First-principles data

r2SCAN gives the (111) facet of cubic Al$_{2}$Np [Fd-3m, no. 227] (Np-terminated, with Al beneath and, on the other side, terminated by 3 Al, with Np beneath) an averaged surface energy E$_{surf}$ of 1.36 J m-2 and a mean direction-averaged surface stress (tensile positive) of 1.1 N/m.

r2SCAN predicts that the (001) facet of monoclinic La$_{5}$B$_{2}$N$_{6}$ [C2/m, no. 12] (terminated by half a layer of La, with N beneath and, on the other side, terminated by half a layer of La, with N and La beneath) has an averaged surface energy E$_{surf}$ of 1.22 J m-2 and a mean direction-averaged surface stress (tensile positive) of 0.6 N/m.